Formula & Case & Theory & Result \\
\hline
α-cristobalite SiO2(101) with 4.9 single silanols per nm² & etch step (*O)3SiF + CF2(g) → (*O)2SiF-CF2-*O (CF2 inserting into the Si-O back bond), 1.63 nm² cell & r²SCAN+rVV10 & ZPE correction to the activation energy from the adsorbed state 0.01 eV; ZPE(TS) − ZPE(separated reactants) 0.06 eV; change in zero-point energy upon adsorption, before reaction 0.05 eV; ZPE correction to ΔE$_{rxn}$ (product relative to separated reactants) 0.11 eV \\
clean Si(111)-2×2 with adatoms & reaction SiH3Cl(g) → SiH2Cl* + H* (dissociative adsorption; SiH2Cl goes to the Si rest atom and H to the Si adatom) at an adatom and the nearest rest atom (bare Si and bare Si), 1.54 nm² surface cell & r²SCAN+rVV10 & zero-point energy correction to the activation barrier from the adsorbed state -0.04 eV; zero-point energy of the transition state relative to that of the isolated reactants -0.03 eV; ZPE contribution to the adsorption energy of the intact reactant 0.01 eV; zero-point correction to the reaction energy (from the separated reactants to the product) 0.04 eV \\